DFT results

La$_3$CuGe$_2$ (lanthanum copper germanide) (Pnma) by DFT-r2SCAN → D(E$_F$) 0.42 per eV per atom
Rb-K-Li-Bi compound Rb$_3$KLi$_2$Bi$_2$ (P3m1) by r²SCAN + SOC → magnitude of the valence-band spin splitting 0.00 meV, energy separation of the spin-split conduction bands 0.00 meV